Computed values

InGaZnO4 (11-20) with a WSi2 (001) overlayer by r2SCAN+rVV10 (remark: this method failed a lab check: work of separation) => work of separation 2.45 J/m²
Au3In on diamond(110) by r2SCAN meta-GGA => interface energy 4.64 J/m²
ZrSiTe/monolayer h-BN contact by r2SCAN+rVV10 with HSE06 band edges => electron barrier 3.701 eV, hole barrier 1.92 eV
interface between Ru3Ir and amorphous HfO2 by r2SCAN with HSE06 band edges (remark: a learned potential made the glass; doubtful) => hole barrier 3.414 eV
I4/mmm SrGa4(112) on C2/m Al2O3(100) by r2SCAN+rVV10 with HSE06 band edges (remark: this method failed a lab check: a barrier's change between two metals on one substrate) => electron barrier 1.85 eV, hole barrier 4.78 eV
Immm CsS(011) on C2/c Li3TaO4(20-1) by r2SCAN+rVV10 with HSE06 band edges => valence offset (film less substrate) 4.02 eV, conduction offset (film less substrate) 0.56 eV
Ca4As2O (001) with a MgCu2 (100) overlayer by r2SCAN+rVV10 => shortest distance across 2.43 Å, interface dipole 1.58 eV
LaSi2/CdZnTe2 (110) interface by r2SCAN with HSE06 band edges (remark: this method failed a lab check: a barrier's change between two contacts on one III–V crystal; this method failed a lab check: a barrier's change between two nitrides or other such compounds on Si or Ge) => electron barrier 0.42 eV, hole barrier 1.06 eV
CaPdF6 (12-32) with a hexagonal BN (0001) overlayer by r2SCAN+rVV10 => work of separation 0.14 J/m², shortest distance across 2.53 Å, interface dipole -0.77 eV
Pd5In3/CdZnTe2 (110) interface by r2SCAN meta-GGA => interface energy 0.63 J/m²
LiNbO3 (11-20) on MgF2 (100) by r2SCAN+rVV10 with HSE06 band edges => valence offset (film less substrate) 2.01 eV, conduction offset (film less substrate) -2.59 eV
monolayer SnSe on TaC(100) by r2SCAN+rVV10 with HSE06 band edges (remark: the sheet didn't stay whole; this method failed a lab check: a barrier's change between two contacts, against spectra) => electron barrier 0.341 eV, hole barrier 1.204 eV
Ga7Te10 (01-12) with a Gd3NbO7 (100) overlayer by r2SCAN+rVV10 => shortest distance across 1.86 Å
InGaAs2 (100) [zincblende (110)] on ScNiSb (110) by r2SCAN+rVV10 with HSE06 band edges => valence offset (film less substrate) -0.78 eV, conduction offset (film less substrate) -0.58 eV
Nb3Te/Ge (111) interface by r2SCAN meta-GGA => interface energy 0.53 J/m²
monoclinic HfO2 (10-1) with a SmRh (100) overlayer by r2SCAN+rVV10 (remark: this method failed a lab check: work of separation) => work of separation 1.79 J/m²